Simulation summary

According to r2SCAN+rVV10, a surface Al atom (bonded to 6 Ru and 3 Al, and to Mo of the adsorbate; 0.2 Å below the adsorbate-free surface's top heavy atom) beside intact adsorbed MoOCl4 on bare RuAl(110) (coverage 1.00 per nm²) (remark: at best metastable, as a reacted form is lower) has a minimum bond distance r_min(Al–Ru) of 2.44 Å, a largest bonded Al–Ru distance of 2.63 Å, a d_min(Al–Al) of 2.85 Å, a max. Al-Al bond distance of 2.90 Å and an Al–Mo(ads) bond length of 2.63 Å.

At the r2SCAN + T-matrix and Boltzmann transport level, an interstitial tantalum atom (Ta_{i}) in AlN (charge state +5, free-carrier scattering neglected, defect concentration 1 × 10²⁰ cm⁻³, directionally averaged) (remark: this method missed its lab check on dopants that give free carriers; the defect's scattering is probably a little low) shows a phonon thermal conductivity at 200 K of 90.0 W/m-K, a phonon thermal conductivity at 400 K of 61.4 W/m-K and a phonon thermal conductivity at 600 K of 49.5 W/m-K.

At the RPBE//rev-vdW-DF2 level, the surface step TiBr4* + SiI3* → TiBr3* + SiBrI3* on the silicon-terminated (111) face of C54 TiSi2 (remark: this method puts whole depositions too far uphill) shows a reaction energy E_rxn, non-interacting separate adsorbates of 0.61 eV.

At the TASK on r2SCAN geometries level, N-site-doped GaN (P63mc, [Te]/([Te]+[N]) = 2.78%, N_Te = 1.2×10²¹ cm⁻³) (periodic charge-neutral doping, pristine r2SCAN lattice constants, SOC not included) (remark: not checked against measurements) shows a free-electron density normalized to the dopant density (n/N_dop) of 1.

According to PBEsol ΔSCF on r2SCAN+rVV10 geometries, an F atom (bonded to W; accepting an H bond from O; one of 4 alike) of intact adsorbed WOF4 on hydroxylated α-Al2O3(0001) surface with 15.3 bridging OH groups per nm² (surface concentration Γ = 0.73 nm⁻²) (remark: not checked against measurements; less sure, as electrons probably drifted into a level that the hole pulls down) has a F 1s binding energy shift relative to F bonded to W in gas-phase WOF4 of -2.30 eV.

At the r2SCAN + Landauer transport level, the Σ51 (551)[1-10] symmetric tilt grain boundary in bcc Mo (remark: this method missed its lab check; may not be converged) shows an area-normalized resistance of 0.712 fΩ m², a 1 − T̄ (T̄ = mean electron transmission probability) of 45.5 % and a G/A (Landauer) of 0.6390 ×10¹⁵ S/m².

At the LAK on r2SCAN geometries level, an O atom (bonded to 3 Ga; 3.29 Å from the defect) at an O vacancy holding one H (charge -1; as H on metal; the missing O was bonded to 1 In, 1 Ga and 2 Zn; nearest metals Zn at 1.4 Å, Ga at 1.6 Å, Zn at 2.3 Å, In at 2.4 Å and Ga at 3.4 Å) in non-crystalline In–Ga–Zn oxide with [In]:[Ga]:[Zn] = 1:3:2 (remark: such values missed their lab check; a learned potential made the glass; it may ionize in a larger cell; metals trap two of the electrons, and in HSE06 such forms are almost never as stable as charge +1; the sign means little, as η is near 1) shows a nuclear quadrupole coupling constant C_Q of ¹⁷O of 4.41 MHz.

At the transition-state theory on rev-vdW-DF2 on r2SCAN+rVV10 geometries level, one H2S molecule on free-standing pristine hexagonal bilayer SiO2 (remark: not checked against measurements; rough, by a factor of ten or more; no tunnelling) shows a log10 of the permeation rate per pore in s⁻¹ from the gas at 1 bar and 25 °C of -31.4 and a log10 of the permeation rate per pore in s⁻¹ from the gas at 1 bar and 400 °C of -11.6.

At the PBE0-D3(BJ) level, the gas-phase reaction MoCl5(OEt) → MoCl5 + OEt shows a R(Mo-O_LG) in the reactant, LG = leaving group of 1.800 Å, a Σ(Wiberg-Mayer bond orders) to the leaving ligand of 1.17, a relaxed force constant of the cleaved bond, before cleavage of 425 N/m, a total Bader charge of the departing ligand in the reactant complex of -0.24 e and a ΔE_elec for dissociation into unrelaxed fragments of 308 kJ mol⁻¹.

At the RPBE on r2SCAN+rVV10 geometries level, free-standing defect-free H-phase MoS2 monolayer with one Na adatom, at 2% biaxial tensile strain (remark: the same calculation in r2SCAN+rVV10 missed its lab check) shows an Eb at the lowest-energy site, relative to the free atom (positive = bound) of 1.18 eV and a ΔETS for atom permeation, referenced to the gas-phase atom of 5.74 eV.

According to scalar-relativistic r2SCAN, an isolated pair of neutral Tc and Lu atoms (lowest electronic state found, spin-unrestricted) has a S² expectation value at an internuclear distance of 0.8 Å of 0.00, a S² expectation value at an internuclear distance of 0.9 Å of 0.00, a S² expectation value at an internuclear distance of 1 Å of 0.00, a S² expectation value at an internuclear distance of 1.1 Å of 0.00, a S² expectation value at an internuclear distance of 1.2 Å of 0.00 and a S² expectation value at an internuclear distance of 1.3 Å of 0.00.

According to transition-state theory on ωB97M-V//r2SCAN+rVV10 with a CCSD(T) cluster correction, the reaction SiH2Cl* → SiH* + HCl(g) (elimination from an adsorbed fragment; the group's Cl leaves with one of its own H atoms) at two bonded surface atoms (Si-SiH2Cl and Si-H) on otherwise H-covered Si(110) (1.25 nm² cell) (remark: not checked against measurements; the products lie above the transition state) has a log10 k (k in s⁻¹) at 400 °C of -9.3, a log10 k (k in s⁻¹) at 600 °C of -4.0, a log10 k (k in s⁻¹) at 800 °C of -0.8 and a log10 k (k in s⁻¹) at 1000 °C of 1.5.

According to HSE06 on r2SCAN geometries, an O atom (bonded to 3 In and 1 Ga; 3.22 Å from the defect) at an O vacancy (charge +2; the missing O was bonded to 1 In and 2 Ga; nearest metals Ga at 2.1 Å, In at 2.4 Å, Ga at 2.6 Å, In at 3.3 Å and In at 3.3 Å) in a-InGaO (In:Ga = 2:1) (remark: such values missed their lab check; a learned potential made the glass) has a nuclear quadrupole coupling constant C_Q of ¹⁷O of -2.14 MHz.

At the r²SCAN level, an O atom (bonded to 1 In, 2 Ga and 1 Zn; 3.23 Å from the defect) at an O vacancy (charge +2; the missing O was bonded to 3 In and 1 Ga; nearest metals Ga at 2.1 Å, In at 2.3 Å, In at 2.4 Å, In at 2.5 Å and Zn at 3.1 Å) in amorphous InGaZnO4 (remark: such values missed their lab check; a learned potential made the glass; includes a lasting rearrangement of the glass) shows a nuclear quadrupole coupling constant C_Q of ¹⁷O of 2.76 MHz and an electric-field-gradient (EFG) asymmetry η of 0.74.

According to optB88-vdW on rev-vdW-DF2 geometries, an ordered monolayer of the alcohol C8H18O (R-OH → RO* + H*, R = octyl, H* on a surface anion) on clean (111) facet of Cu2O (3-molecule cell, 4.84 molecules/nm²) (remark: this kind of calculation missed its lab check; such changes were mostly too negative; a non-stoichiometric surface may be more stable; not every molecule is bonded to the surface; protons moved, so the layer isn't quite the equation's product; includes a rearrangement of the surface) has a work function change upon coating (vacuum level shift, no band bending) of -1.77 eV.

According to ωB97X-D3(BJ), gaseous MoO(NMe2) (name: (dimethylamido)oxomolybdenum) has a ZPE correction of 2.312 eV.

According to HSE06 on r2SCAN+rVV10 geometries, antipolar orthorhombic Hf0.5Zr0.5O2 (Pbca) with 6.25 cat.% Gd, 6.25 cat.% Sc and charge-compensating oxygen vacancies (3.12% of O sites) (zero pressure, one Hf14Zr14Gd2Sc2O62 SQS) (remark: not checked against measurements; the polar phase is strongly distorted; 4f levels left out) has a shift of the highest occupied level from its position in the polar Pca2_1 phase, using anion alignment of -0.05 eV and an E_CBM − E_CBM(polar Pca21 phase), aligned at the anions of -0.19 eV.

According to r2SCAN+rVV10, tetrakis(dimethylamido)titanium adsorbed on a full inhibitor layer of acetic acid (bound by AcOH + NH2* → C2H3O2* + NH3; 4.3 per nm²) on a-Si3N4 slab terminated by NH2 (4.3 nm⁻²) and NH (4.3 nm⁻²) (slab cell with a surface area of 1.16 nm²) (remark: one patch of a glass that a learned potential made; the slab has a lower form) has a shortest distance from the molecule's N to an inhibitor's H of 2.49 Å, a vertical position of the precursor's Ti atom relative to the topmost non-hydrogen atom of the unperturbed layer, positive above of 2.0 Å and a net Bader charge on the adsorbed molecule of 0.04 e.

According to binary-encounter-Bethe (BEB) theory on Hartree-Fock orbitals with an ωB97M-V threshold, gaseous Si2H5 (name: disilanyl radical) (remark: not checked against measurements) has a σ_ion (total, electron impact, 10 eV) of 0.327 Å², a σ_ion (total, electron impact, 12 eV) of 0.738 Å², a σ_ion (total, electron impact, 15 eV) of 2.01 Å², a σ_ion (total, electron impact, 20 eV) of 4.29 Å², a σ_ion (total, electron impact, 30 eV) of 7.23 Å² and a σ_ion (total, electron impact, 50 eV) of 8.85 Å².

According to HSE06 on r2SCAN geometries, a Ga atom (neighbours O at 1.84, 1.89, 1.93, 2.03 and 2.07 Å; nearest metal Ga at 2.91 Å; 5.22 Å from the defect) at an O vacancy (charge +1; the missing O was bonded to 3 Ga; nearest metals Ga at 1.9 Å, Ga at 2.2 Å, Ga at 2.6 Å, Ga at 2.7 Å and Ga at 2.9 Å) in amorphous Ga2O3 (remark: not checked against measurements; a learned potential made the glass; this method's Ga and In couplings were 30 to 70% too small in two measured radicals; the isotropic part lacks core polarization; this form is never the stable one in HSE06) has an isotropic hyperfine parameter for ⁶⁹Ga of 42.3 MHz, a principal ⁶⁹Ga hyperfine coupling constant of smallest magnitude of 41.2 MHz, a ⁶⁹Ga hyperfine principal value (intermediate in magnitude) of 41.4 MHz and a largest-magnitude ⁶⁹Ga A-tensor principal component of 44.2 MHz.

At the r2SCAN-D4/SMD//B3LYP-D4 level, the aqueous reaction CH3C(O)OOH + GeH(GeH3)(SiH3)2 → CH3COOH + GeH(SiH3)2(OGeH3) (undissociated molecules at 1 mol/L in pure water, no explicit solvent) (remark: checked against only a few measurements) shows a ΔG at 25 °C of -316.9 kJ mol⁻¹.

At the rev-vdW-DF2 level, surface-bound CH3NCH on (210)-oriented TiSi (silicon termination, axial lengths b < c < a) shows a minimum adsorbate–surface C–Si distance of 1.85 Å, a minimum adsorbate–surface C–Ti distance of 2.23 Å, a minimum adsorbate–surface N–Ti distance of 2.11 Å, a C–H bond length in the adsorbate of 1.10 Å and a longest C-N bond length in the adsorbate of 1.47 Å.

At the GGA-PBEsol level, Mg on Zn's site next to a vacancy of Zn in wurtzite ZnO [P63mc] (in the lowest form on its migration path) (remark: a rival form or path lies close; not checked against measurements) shows a lowest principal value of the defect elastic dipole, q = -2, Fermi energy at the valence-band maximum (expansion positive) of -0.5 eV, an intermediate principal component of the defect elastic dipole in charge state -2, Fermi energy at the valence-band maximum, positive for a defect that expands the host of 0.6 eV and an elastic dipole tensor, max. principal value (q = -2, EF at VBM, > 0 for expansion) of 0.6 eV.

According to PBEsol + Landauer transport, the antiphase boundary on (0 0 1) with displacement vector 1/2[1 -1 0] in L12 Al3Sc (remark: the same calculation in r2SCAN missed its lab check on pure metals' clean boundaries) has an area-normalized resistance of 1.76 fΩ m², a 1 − T̄ (T̄ = mean electron transmission probability) of 50.6 % and a G/A (Landauer) of 0.2881 ×10¹⁵ S/m².

According to ωB97M-V//PBE0-D3(BJ), the gas-phase reaction TeCl(SH) → TeCl + SH (remark: not checked against measurements; spin-orbit coupling is treated only roughly) has a DH_298 (bond dissociation enthalpy) of 215.9 kJ mol⁻¹, a G(products) − G(reactants) at 298 K and 1 bar of 178 kJ mol⁻¹, a G(products) − G(reactants) at 500 K and 1 bar of 152 kJ mol⁻¹ and a G(products) − G(reactants) at 700 K and 1 bar of 126 kJ mol⁻¹.

According to r2SCAN-D4//rev-vdW-DF2, W(C5H5)(CO)3H(cr) (P21/c molecular crystal with 4 formula units in the primitive unit cell) (remark: the same calculation in rev-vdW-DF2 missed its lab check on differences between like compounds) has a static energy of sublimation ΔE_sub, phonons and molecular vibrations excluded of 86.3 kJ mol⁻¹, a ΔH_subl at T = 298 K of 81.3 kJ mol⁻¹ and a D4 dispersion contribution to the static sublimation energy of 45.7 kJ mol⁻¹.

According to B2GP-PLYP-D3(BJ)//ωB97X-D3(BJ), the gas-phase electron-impact dissociative ionization e + IrOI2 → IrI2⁺ + O + 2e (remark: not checked against measurements; a ground state's spin is unsure) has a thermodynamic threshold energy at 0 K of 13.57 eV.

At the r2SCAN + spin-orbit coupling + Boltzmann transport with a constant mean free path level, ZrTi2H4 [Fd-3m] (after r2SCAN structural relaxation) (remark: the same calculation in r2SCAN missed its lab check; its Fermi surface is small, so slight doping could change this greatly) shows an apparent carrier conc. n_Hall at 295 K (from magnitude of avg. RH) of 0.0649 ×10²² cm⁻³ and a carrier Hall mobility normalised to a mean free path of 1 nm at 295 K of 3.70 cm2/V·s.

At the LAK level, La3V2N6 [I4/mmm] (after r2SCAN structural relaxation) shows an average Fermi velocity of 4.56 ×10⁵ m/s.

At the transition-state theory on rev-vdW-DF2//r2SCAN+rVV10 level, the reaction Mo(PhEt)2 → C16H19Mo* + H* (by C-H scission; Mo(PhEt)2 = bis(ethylbenzene)molybdenum) at a full inhibitor layer of acetic acid (bound by AcOH → C2H3O2* + ½ H2; 7.4 per nm²) on clean (110) surface of tungsten (1.48 nm² supercell, gas pressure 10 Pa) (remark: not checked against measurements; a structure isn't fully relaxed; from a constrained structure, not a true saddle; the inhibitors move aside, over an unknown barrier; with estimated vibrations) shows a base-10 logarithm of the unimolecular rate constant from the adsorbed state in s⁻¹ at 250 °C of -36.0.

According to r²SCAN, the fluorine-silicon pair (F_{O}–Si_{Zr}) in monoclinic ZrO2 (+1 charge state, on the oxygen site with 3 zirconium neighbors between 2.05 and 2.16 Å) has an O Bader charge (one atom, 1.9 Å from the defect center) of -1.41 e, an O Bader charge (one atom, 2.0 Å from the defect center) of -1.45 e, an O Bader charge (one atom, 2.1 Å from the defect center) of -1.46 e, an O Bader charge (one atom, 2.3 Å from the defect center) of -1.47 e, an O Bader charge (one atom, 2.6 Å from the defect center) of -1.28 e and an O Bader charge (one atom, 3.0 Å from the defect center) of -1.49 e.

According to B2GP-PLYP-D3(BJ)//ωB97X-D3(BJ), the gas-phase dissociative electron attachment e⁻ + GaCl(NMe2)2 → Ga(NMe2)2⁻ + Cl (remark: not checked against measurements) has a thermodynamic threshold energy at 0 K of 2.97 eV.